1. WS3 in Imma, neutral S vacancy (3-fold site), 32-atom cell: GGA-PBE average DOS within approximately ±0.4 eV of the Fermi level 0.503 states/eV per atom